Computed values

bare TiN(100), reaction Hf(NO3)4 → HfN3O9* + NO3* (in which further bonds part too), 1.16 nm² cell / rev-vdW-DF2//r2SCAN+rVV10 (remark: not checked against measurements; other bonds change too) / reaction energy before product desorption, relative to the separated reactants: -7.07 eV
elementary step SiCl₂N(CH₃)₂* + * → N(CH₃)₂* + SiCl₂* on tetragonal MoSi₂(112) with Si termination / r2SCAN+rVV10//rev-vdW-DF2 (remark: not checked against measurements) / reaction energy relative to isolated adsorbed species, without coadsorbate interactions: 0.27 eV
the reaction tmeda* → CH3N(CH3)CH2CHN(CH3)CH3* + H* on Si-terminated NiSi2(111), tmeda: tetramethylethylenediamine / rev-vdW-DF2 (remark: not checked against measurements) / reaction energy relative to isolated adsorbed species, without coadsorbate interactions: 0.23 eV
amorphous HfO₂ with 6.7×10¹⁴ OH/cm², reaction O-H* + Hf(OtBu)4 → O-Hf(OtBu)3* + tBuOH (Hf(OtBu)4 = tetrakis(tert-butoxo)hafnium) at a full inhibitor layer of aniline (bound by aniline + OH* → C6H6N* + H2O; 4.2 per nm²), 1.19 nm² surface unit cell / r2SCAN+rVV10 (remark: not checked against measurements; a surface atom is drawn up, over an unknown barrier; one patch of a glass that a learned potential made; the separated products may be too high) / overall energy change of reaction from isolated reactants to isolated products: 0.98 eV
decomposition of surface-bound Al(CH₃CH(CH₃)O)I to adsorbed Al(CH₃CH(CH₃)O) and an adsorbed iodine atom on the aluminum-terminated (110) face of γ-TiAl / optB88-vdW//rev-vdW-DF2 (remark: this method puts whole depositions too far uphill) / reaction energy relative to isolated adsorbed species, without coadsorbate interactions: 0.74 eV
conversion of adsorbed HCOOH and adsorbed iodine into adsorbed HCOO and adsorbed HI on Mo(111) / optB88-vdW//rev-vdW-DF2 (remark: not checked against measurements) / reaction energy relative to isolated adsorbed species, without coadsorbate interactions: 1.38 eV
elementary step MoO(HCl)(NH)Cl* → MoO(NH)Cl* + HCl* on the Mo/N termination of β-Mo₂N(001) / rev-vdW-DF2 (remark: this method puts whole depositions too far uphill) / reaction energy relative to isolated adsorbed species, without coadsorbate interactions: -0.01 eV
W(110) bearing 0.9 terrace F per nm², etch step *WF3 + *F → WF4(g) (the W is an adatom, and takes F from the terrace), surface unit cell of 1.13 nm² / RPBE//r2SCAN+rVV10 (remark: not checked against measurements; a structure isn't fully relaxed) / ΔE_rxn (to separated products): 3.41 eV / product desorption energy: 3.13 eV
Si(100)-(2×1), with one H on each dimer atom, reaction Si-H* + MoO2Cl2 → Si-(MoO2Cl2·H)*, 1.18 nm² cell / rev-vdW-DF2//r2SCAN+rVV10 (remark: not checked against measurements) / reaction energy before product desorption, relative to the separated reactants: -0.53 eV
Si₀.₅Ge₀.₅(100)-(2×1) surface, each dimer atom capped by one F, etch step (*Ge)2(*SiF)GeF + F(g) → (*Ge)(*SiF)GeF2 + *Ge• (F• breaking the Ge-Ge back bond), surface unit cell of 1.22 nm² / RPBE//r2SCAN+rVV10 (remark: not checked against measurements; its electronic state is in doubt; one random arrangement of the alloy) / reaction energy referenced to the separated reactants: -2.88 eV
*AlH₂Cl → *AlH₂ + *Cl on theta-CuAl₂(001) (Al-terminated) / RPBE//rev-vdW-DF2 (remark: this method puts whole depositions too far uphill) / reaction energy relative to isolated adsorbed species, without coadsorbate interactions: 0.02 eV
bare anatase TiO₂ (101) slab, etch step *OH + *OH → *O + H2O(g) (H2O forming from OH and a neighbouring OH; once the site has reacted with 2 HF), surface unit cell of 1.16 nm² / rev-vdW-DF2//r2SCAN+rVV10 (remark: not checked against measurements; other bonds change too; the initial surface may have a lower form) / reaction energy to the separated products, at the best site found: 0.84 eV
amorphous SiO₂ with 4.1×10¹⁴ OH/cm², reaction O-H* + Mo(cht)(CO)3 → O-Mo(CO)3(cht·H)* (Mo(cht)(CO)3 = tricarbonyl(cycloheptatriene)molybdenum) at a full inhibitor layer of bis(dimethylamino)dimethylsilane (bound by SiMe2(NMe2)2 + H* → SiC4H12N* + C2H7N; 2.1 per nm²), less one molecule per cell,, 1.45 nm² surface unit cell / rev-vdW-DF2//r2SCAN+rVV10 (remark: not checked against measurements; one patch of a glass that a learned potential made; the reference layer relaxed to a lower form; the slab has a lower form) / reaction energy before product desorption, relative to the separated reactants: -0.01 eV
Nb(110) with 0.8 Cl per nm² on its terrace, etch step *NbCl4 + *Cl → NbCl5(g) (the Nb is an adatom, and takes Cl from the terrace), 1.23 nm² cell / RPBE//r2SCAN+rVV10 (remark: not checked against measurements; its electronic state is in doubt) / reaction energy with the product kept adsorbed in its lowest-energy geometry found: 0.47 eV / energy cost of releasing the gaseous product from its lowest adsorbed form found: 3.88 eV
Si₃₀B₈O₇₂ glass (a borosilicate with cation ratio B:Si = 4:15), reaction Si-O + H2O → Si-OH + H-O of one molecule with one Si-O bond, one typical bond, r = 1.63 Å, θ(Si–O–Si) = 124°, nearest neighbors of attacked Si: 4 O, of leaving O: 2 Si / PBE0-D3(BJ) on r2SCAN+rVV10 geometries (remark: the same calculation in r2SCAN+rVV10 missed its lab check on reaction energies; the glass is a bond-switching model) / reaction energy relative to the gas-phase molecule and the pristine glass (negative = exothermic): 0.31 eV
Al-substituted GaN(0001) (one Al at the closest equivalent top-layer position with no bond to the reaction site, surface otherwise H-covered), reaction CH3* + H* → CH4(g) (recombinative desorption) at two neighbouring top atoms (Ga-CH3 and Ga-H), H adatoms at 0.75 per surface atom, 1.05 nm² cell / RPBE//r2SCAN+rVV10 (remark: not checked against measurements) / reaction energy with products at infinite separation: 1.44 eV / pre-desorption reaction energy (to adsorbed products): 1.66 eV / desorption energy of the gaseous product: -0.22 eV
step in which adsorbed AlI₃ and adsorbed CoCl₂ react to give adsorbed AlClI₃ and adsorbed CoCl on Al/Co-terminated CoAl(110) / r2SCAN+rVV10//rev-vdW-DF2 (remark: this method puts whole depositions too far uphill; an adsorbate has partly split; the energy of spin polarization is rev-vdW-DF2's; the program warned about an electronic state; the slab's lower magnetic state isn't used) / reaction energy relative to isolated adsorbed species, without coadsorbate interactions: 0.73 eV
clean Cu(100), reaction aniline → NHPh* + H* (by N-H scission), 1.01 nm² surface unit cell / rev-vdW-DF2//r2SCAN+rVV10 (remark: not checked against measurements) / reaction energy before product desorption, relative to the separated reactants: -0.63 eV
CH₃CC(O)CCHCHC* → CH₂CC(O)CCHCHC* + H* on Ir(111) / rev-vdW-DF2 (remark: not checked against measurements) / reaction energy relative to isolated adsorbed species, without coadsorbate interactions: -0.24 eV
AlN(0001) with 0.75 ML NH₂ + 0.25 ML NH₃ on the surface Al atoms, reaction N-H* + MoCp2H2 → N-MoH2(C5H5)* + CpH (MoCp2H2 = bis(cyclopentadienyl)dihydridomolybdenum), 1.00 nm² surface unit cell / optB88-vdW//r2SCAN+rVV10 (remark: not checked against measurements; other bonds change too; the polar slab has an unscreened field) / overall energy change of reaction from isolated reactants to isolated products: 0.84 eV
AlCl* → Al* + Cl* step on the (110) surface of IrAl with mixed Al/Ir termination / rev-vdW-DF2 (remark: this method puts whole depositions too far uphill) / reaction energy relative to isolated adsorbed species, without coadsorbate interactions: 1.03 eV
the reaction CH3CH2CH3* → CH3CH2CH2* + H* on Ru(10-11) / rev-vdW-DF2 (remark: not checked against measurements) / reaction energy relative to isolated adsorbed species, without coadsorbate interactions: -0.51 eV
amorphous Si3N4 with 4.3 NH2 and 4.3 NH per nm², reaction [CH2O3S]H* + RuO4 → [CH2O3S]ORuO2(OH)* at a full inhibitor layer of methanesulfonic acid (bound by MeSO3H + NH2* → CH3SO3* + NH3; 3.4 per nm²), 1.16 nm² cell / HSE06-D3(BJ)//r2SCAN+rVV10 (remark: not checked against measurements; its edge-sharing tetrahedra may be unusually reactive; one patch of a glass that a learned potential made; the slab has a lower form) / reaction energy before product desorption, relative to the separated reactants: -1.67 eV
bare CoSi2(111), ending in a Si-Co-Si trilayer, etch step XeF2(g) → F (on 1 Si) + XeF (on 1 Si) (XeF2 breaking its Xe-F bond), 1.10 nm² cell / r2SCAN+rVV10 (remark: not checked against measurements) / reaction energy referenced to the separated reactants: -3.13 eV
amorphous Si₂N₂O terminated with 1.7 NH₂, 3.4 OH and 3.4 NH groups per nm², etch step (*NH)(*O)SiF2 + HCl(g) → (*O)SiClF2···*NH2 (HCl adding across the Si-N back bond; once the site has reacted with 1 HF), Si center with initial d(Si–F) = 1.58, 1.60 Å, d(Si–O) = 1.62 Å and d(Si–N) = 1.68 Å, cell area 1.18 nm² / r2SCAN+rVV10 (remark: not checked against measurements; its edge-sharing tetrahedra may be unusually reactive; one patch of a glass that a learned potential made; one site of one small amorphous model; other bonds change too; the surface is metastable, as it has a lower form) / ΔE_rxn from isolated reactants to product: -0.35 eV
SiCl₃F(ads) → SiCl₃(ads) + F(ads) on NiSi(111) with mixed Ni/Si termination / r2SCAN+rVV10//rev-vdW-DF2 (remark: not checked against measurements) / reaction energy relative to isolated adsorbed species, without coadsorbate interactions: -1.40 eV
amorphous InGaZnO4 with 6.9 OH per nm², reaction O-Hf(NMe2)3* + H2O → O-Hf(NMe2)2(OH)* + HNMe2 (co-reactant's ligand exchange; following O-H* + Hf(NMe2)4 → O-Hf(NMe2)3* + HNMe2; the grafted Hf is bonded to one O and one OH of the surface), 1.16 nm² cell / r2SCAN+rVV10 (remark: not checked against measurements; one patch of a glass that a learned potential made; other bonds change too) / reaction energy after desorption of the gaseous product, relative to the separated reactants: -0.93 eV / reaction energy from separated reactants to adsorbed products, before desorption: -1.84 eV / desorption energy of the gaseous product: 0.90 eV
non-crystalline MgSiO₃, reaction Si-O + NH3 → Si-NH2 + H-O of one molecule with one Si-O bond, at one 1.56 Å bond picked for a low transition state and for a low product, with the attacked Si bonded to 4 O, and the leaving O to 1 Si and 1 Mg at an angle of 135° to the bond / PBE0-D3(BJ) on r2SCAN+rVV10 geometries (remark: the same calculation in r2SCAN+rVV10 missed its lab check on reaction energies; a learned potential made the glass; other bonds change too; the search is unsure in glasses with a metal; the attacked bond doesn't fully break) / reaction energy relative to the gas-phase molecule and the pristine glass (negative = exothermic): -0.23 eV
clean Rh(111), reaction OMe* + H* → MeOH (ligand's removal by adsorbed hydrogen; following MeOH → OMe* + H*), surface cell area 0.99 nm² / RPBE//r2SCAN+rVV10 (remark: not checked against measurements; its electronic state is in doubt; r2SCAN+rVV10's magnetism here may be an artefact) / reaction energy with products at infinite separation: -0.13 eV / pre-desorption reaction energy (to adsorbed products): -0.12 eV / desorption energy of the gaseous product: -0.01 eV
NiHCl* → NiCl* + H* on Ni(111) / RPBE//rev-vdW-DF2 (remark: this method puts whole depositions too far uphill) / reaction energy relative to isolated adsorbed species, without coadsorbate interactions: 0.14 eV
SiH₃SiH* → SiH₃* + SiH* on Si-terminated Mo₅Si₃(110) / r2SCAN+rVV10//rev-vdW-DF2 (remark: not checked against measurements) / reaction energy relative to isolated adsorbed species, without coadsorbate interactions: -0.48 eV
4H-SiC(0001) with all other surface sites terminated by H, reaction CH3* + H* → CH4(g) (recombinative desorption) at two neighbouring top atoms (Si-CH3 and Si-H), 0.98 nm² surface cell / rev-vdW-DF2//r2SCAN+rVV10 (remark: not checked against measurements) / reaction energy ΔE with the products at infinite separation: 2.99 eV / reaction energy (to the adsorbed products, before desorption): 3.01 eV